Simulation summary

H–Si(100)(2×1) with one Si–H bond per dimer atom, band of the Si-Si stretch of Si bonded to C, two O and Si (mixed with the motion of the slab's own bonds; one mode per cell) at the reacting site after the step Si-H* + Si(nPr)(OMe)3 → Si-Si(nPr)(OMe)2* + MeOH, 1.2 nm² cell by r2SCAN+rVV10 (remark: the product may have lower forms) => average length of the stretching bonds 2.353 angstrom, Cartesian force constant of the bonded pair projected onto the bond axis 8.7 eV/Å², contribution of the assigned motion to the band 47 %
(101)-oriented alpha-cristobalite SiO2 with 4.9 Q3 Si-OH surface sites per nm², band of the O-H stretch of weakly hydrogen-bonded OH bonded to Si (3 modes per cell) at the reacting site before the step O-H* + Hf(OMe)4 → O-Hf(OMe)3* + MeOH, 1.6 nm² cell by rev-vdW-DF2 => average length of the stretching bonds 0.981 angstrom